Computed values

We ran r2SCAN+U on Li3Ni4Al3O10 (P2/m) and found that its site magnetic moment (max.) is 1.65 μ_B, its saturation magnetic polarisation J$_s$ is 0.00 T and its energy gain of the FM state over the most stable alternative spin configuration is -115 meV per magnetic atom.
When Rb$_2$Gd$_3$AsS$_4$ (P6$_3$/mmc, #194) is calculated with DFT (PBE), the site magnetic moment (max.) is 6.89 μ_B, the saturation magnetic polarisation J$_s$ is 0.00 T and the energy gain of the FM state over the most stable alternative spin configuration is -4 meV per magnetic atom.
We ran r2SCAN+U on BeCoSiO4 (I-4) and found that its site magnetic moment (max.) is 2.56 μ_B, its saturation magnetic polarisation J$_s$ is 0.00 T and its energy gain of the FM state over the most stable alternative spin configuration is -3 meV per magnetic atom.
We ran r2SCAN meta-GGA on sodium lithium manganese sulfide (NaLiMnS$_2$) (P3m1, #156) and found that its site magnetic moment (max.) is 4.12 μ_B, its saturation magnetic polarisation J$_s$ is 0.00 T and its energy gain of the FM state over the most stable alternative spin configuration is -97 meV per magnetic atom.